Computed values

Within r2SCAN, CaYPd4In2 in #187 is found to have a calcium 3d density of states at the Fermi energy per eV per calcium atom of 0.32, an yttrium 4d density of states at the Fermi energy per eV per yttrium atom of 0.73, a palladium 4d density of states at the Fermi energy per eV per palladium atom of 0.19, an indium 5s density of states at the Fermi energy per eV per indium atom of 0.059 and an indium 5p density of states at the Fermi energy per eV per indium atom of 0.72.
Ag2BiO3 in #52 was studied in r2SCAN, where its silver 4d density of states at the Fermi energy per eV per silver atom equals 0.014, its bismuth 6s density of states at the Fermi energy per eV per bismuth atom equals 0.070, its bismuth 6p density of states at the Fermi energy per eV per bismuth atom equals 0.013 and its oxygen 2p density of states at the Fermi energy per eV per oxygen atom equals 0.067.
Within r2SCAN, Sc2Mn3Fe in #63 is found to have a scandium 3d density of states at the Fermi energy per eV per scandium atom of 0.47, a manganese 3d density of states at the Fermi energy per eV per manganese atom of 0.41 and an iron 3d density of states at the Fermi energy per eV per iron atom of 0.44.
Mg5Au3Sn in P63/mcm was studied in r2SCAN, where its gold 5d density of states at the Fermi energy per eV per gold atom equals 0.037, its tin 5s density of states at the Fermi energy per eV per tin atom equals 0.075 and its tin 5p density of states at the Fermi energy per eV per tin atom equals 0.31.
Within r2SCAN, La2YbPdPt2Sn3 in #38 is found to have a lanthanum 5d density of states at the Fermi energy per eV per lanthanum atom of 0.35, a lanthanum 4f density of states at the Fermi energy per eV per lanthanum atom of 0.044, an ytterbium 5d density of states at the Fermi energy per eV per ytterbium atom of 0.23, an ytterbium 4f density of states at the Fermi energy per eV per ytterbium atom of 3.56, a palladium 4d density of states at the Fermi energy per eV per palladium atom of 0.14 and a platinum 5d density of states at the Fermi energy per eV per platinum atom of 0.16.
Mg6CuSi in #38 was studied in r2SCAN, where its copper 3d density of states at the Fermi energy per eV per copper atom equals 0.051 and its silicon 3p density of states at the Fermi energy per eV per silicon atom equals 0.45.
Mg2Hf2Rh3 in #166 was studied in r2SCAN, where its hafnium 5d density of states at the Fermi energy per eV per hafnium atom equals 0.77 and its rhodium 4d density of states at the Fermi energy per eV per rhodium atom equals 0.26.
Within r2SCAN, YMgPt2 in P4/mmm is found to have an yttrium 4d density of states at the Fermi energy per eV per yttrium atom of 0.50 and a platinum 5d density of states at the Fermi energy per eV per platinum atom of 0.18.
YV6Ge6 in #191 was studied in r2SCAN, where its yttrium 4d density of states at the Fermi energy per eV per yttrium atom equals 0.10, its vanadium 3d density of states at the Fermi energy per eV per vanadium atom equals 0.50, its germanium 4s density of states at the Fermi energy per eV per germanium atom equals 0.005 and its germanium 4p density of states at the Fermi energy per eV per germanium atom equals 0.057.
La2MgPt3Al4 in #115 was studied in r2SCAN, where its lanthanum 5d density of states at the Fermi energy per eV per lanthanum atom equals 0.94, its lanthanum 4f density of states at the Fermi energy per eV per lanthanum atom equals 0.086, its platinum 5d density of states at the Fermi energy per eV per platinum atom equals 0.27 and its aluminum 3p density of states at the Fermi energy per eV per aluminum atom equals 0.67.
Within r2SCAN, Sr2Cu2Ag in Immm is found to have a strontium 4d density of states at the Fermi energy per eV per strontium atom of 0.53, a copper 3d density of states at the Fermi energy per eV per copper atom of 0.077 and a silver 4d density of states at the Fermi energy per eV per silver atom of 0.028.
Within r2SCAN, Zr5NiPb3 in #193 is found to have a zirconium 4d density of states at the Fermi energy per eV per zirconium atom of 1.18, a nickel 3d density of states at the Fermi energy per eV per nickel atom of 0.71, a lead 6s density of states at the Fermi energy per eV per lead atom of 0.012 and a lead 6p density of states at the Fermi energy per eV per lead atom of 0.16.
Within r2SCAN, Ca2Au3Ge in #25 is found to have a calcium 3d density of states at the Fermi energy per eV per calcium atom of 0.26, a gold 5d density of states at the Fermi energy per eV per gold atom of 0.052, a germanium 4s density of states at the Fermi energy per eV per germanium atom of 0.040 and a germanium 4p density of states at the Fermi energy per eV per germanium atom of 0.46.
WFe4Ni in #216 was studied in r2SCAN, where its tungsten 5d density of states at the Fermi energy per eV per tungsten atom equals 0.64, its iron 3d density of states at the Fermi energy per eV per iron atom equals 0.81 and its nickel 3d density of states at the Fermi energy per eV per nickel atom equals 0.93.
Within r2SCAN, Zr3Pd2CuZn3 in #189 is found to have a zirconium 4d density of states at the Fermi energy per eV per zirconium atom of 1.13, a palladium 4d density of states at the Fermi energy per eV per palladium atom of 0.16, a copper 3d density of states at the Fermi energy per eV per copper atom of 0.11 and a zinc 3d density of states at the Fermi energy per eV per zinc atom of 0.011.
Within r2SCAN, Y2FeB10 in Pbam is found to have an yttrium 4d density of states at the Fermi energy per eV per yttrium atom of 0.21, an iron 3d density of states at the Fermi energy per eV per iron atom of 0.69 and a boron 2p density of states at the Fermi energy per eV per boron atom of 0.053.
Within r2SCAN, Y2CrCoSi2C in #8 is found to have an yttrium 4d density of states at the Fermi energy per eV per yttrium atom of 0.36, a chromium 3d density of states at the Fermi energy per eV per chromium atom of 0.74, a cobalt 3d density of states at the Fermi energy per eV per cobalt atom of 0.64, a silicon 3p density of states at the Fermi energy per eV per silicon atom of 0.20 and a carbon 2p density of states at the Fermi energy per eV per carbon atom of 0.090.
Within r2SCAN, Ca5Zn2Ga in I4/mcm is found to have a calcium 3d density of states at the Fermi energy per eV per calcium atom of 0.51, a zinc 3d density of states at the Fermi energy per eV per zinc atom of 0.006, a gallium 4s density of states at the Fermi energy per eV per gallium atom of 0.009 and a gallium 4p density of states at the Fermi energy per eV per gallium atom of 0.44.
Within r2SCAN, Mg6PdAu5 in #71 is found to have a palladium 4d density of states at the Fermi energy per eV per palladium atom of 0.15 and a gold 5d density of states at the Fermi energy per eV per gold atom of 0.047.
La2YMgN in #123 was studied in r²SCAN+rVV10, where its lanthanum 5d density of states at the Fermi energy per eV per lanthanum atom equals 1.29, its lanthanum 4f density of states at the Fermi energy per eV per lanthanum atom equals 0.077, its yttrium 4d density of states at the Fermi energy per eV per yttrium atom equals 0.83 and its nitrogen 2p density of states at the Fermi energy per eV per nitrogen atom equals 0.045.
CaPtGa in #194 was studied in r2SCAN, where its calcium 3d density of states at the Fermi energy per eV per calcium atom equals 0.38, its platinum 5d density of states at the Fermi energy per eV per platinum atom equals 0.28, its gallium 4s density of states at the Fermi energy per eV per gallium atom equals 0.069 and its gallium 4p density of states at the Fermi energy per eV per gallium atom equals 0.90.
Within r2SCAN, Sr2Ni4SnGe3 in #115 is found to have a strontium 4d density of states at the Fermi energy per eV per strontium atom of 0.42, a nickel 3d density of states at the Fermi energy per eV per nickel atom of 0.63, a tin 5s density of states at the Fermi energy per eV per tin atom of 0.040, a tin 5p density of states at the Fermi energy per eV per tin atom of 0.35, a germanium 4s density of states at the Fermi energy per eV per germanium atom of 0.040 and a germanium 4p density of states at the Fermi energy per eV per germanium atom of 0.48.
Mn4Co2GeSi in #115 was studied in r2SCAN, where its manganese 3d density of states at the Fermi energy per eV per manganese atom equals 0.23, its cobalt 3d density of states at the Fermi energy per eV per cobalt atom equals 0.32, its germanium 4s density of states at the Fermi energy per eV per germanium atom equals 0.012, its germanium 4p density of states at the Fermi energy per eV per germanium atom equals 0.079 and its silicon 3p density of states at the Fermi energy per eV per silicon atom equals 0.075.
Sr2AuZn4Ga3 in #115 was studied in r2SCAN, where its strontium 4d density of states at the Fermi energy per eV per strontium atom equals 0.76, its gold 5d density of states at the Fermi energy per eV per gold atom equals 0.098, its zinc 3d density of states at the Fermi energy per eV per zinc atom equals 0.014, its gallium 4s density of states at the Fermi energy per eV per gallium atom equals 0.040 and its gallium 4p density of states at the Fermi energy per eV per gallium atom equals 0.62.